When a substitutional Zn impurity at the Pt site in Hf₂MoPt (Fm3̄m) (1 in 8) is calculated with PET-OMat-S (machine-learned potential), the substitution energy E_sub is 2.0 eV.

When Sn7Ge4Si (P3m1) is calculated with HSEsol, the density of electronic states g(E) within roughly 0.4 eV on either side of the Fermi level is 0.067 states/eV per atom.

We ran rev-vdW-DF2 on Al₃Sc₆In₂GaN₁₂ (P1̄) and found that its directional harmonic mean hole mass ⟨1/m_h*⟩⁻¹ is 0.690 mₑ and its mixing energy relative to AlSc₂InN₄ and AlSc₂GaN₄ in the P2/m structure is 6.278 meV/atom.

When CdZnTe₂ (P3m1) is calculated with Stillinger-Weber (force field), the Hill-averaged shear modulus G_H is 20.41 GPa, the Young's modulus (Voigt–Reuss–Hill average) is 53.69 GPa, the C11 is 83.26 GPa, the C12 is 37.08 GPa, the C13 is 30.83 GPa and the C33 is 73.91 GPa.

We ran HSE06 hybrid DFT on a substitutional Ge impurity at the In site (site 2 of 2) in In₂Al₂BAs₅ (R3m) (1 in 8) and found that its computed max. energy gap near E_F is 0.301 eV and its computed energy gap between occupied and unoccupied states is 0.000 eV.

We ran r2SCAN meta-GGA on Ba substituting for K in K2ThF6 (P-62m) (1 in 12) and found that its length of lattice vector a is 6.582 Å, its lattice parameter c is 3.834 Å, its average of the 9 shortest interatomic distances from the doping site is 2.704 Å and its change in average atomic volume is 1.058 %.

When a neutral vacant P site in Li₂BaCaP₂ (P3̄m1) (54-atom cell) is calculated with DD-r2SCANH (remark: doubtful), the total spin moment per cell is 1 μ_B.

When the YRhAu₂(100) surface (I4̄m2) (12.5 Å film) is calculated with DFT (PBEsol), the vacuum work function is 3.9 eV.

When a substitutional P impurity at the S site (site 2 of 2) in Mo₄S₂SeTe₅ (P3m1) (1 in 6) is calculated with vdW-DF-C09, the computed energy gap between occupied and unoccupied states is 0.000 eV.

We ran vdW-DF-cx on a neutral vacant Mn site in Mn₂Cr₃FeO₈ (R3̄m) (28-atom cell, from the pure elements) (remark: doubtful: it includes the strain energy of another functional's geometry) and found that its defect formation energy is 2.5 eV.

We ran DFT-LDA on the Pd₂InAl(110) surface (P4/mmm) (17.3 Å film) and found that its density of electronic states g(E) within roughly 0.2 eV on either side of the Fermi level is 0.346 states/eV per atom.

When Mo₂O₂Br₃Cl₅ (P1) is calculated with rev-vdW-DF2, the mixing energy relative to MoOBr₄ and MoOCl₄ in the I4 structure is 2.783 meV/atom.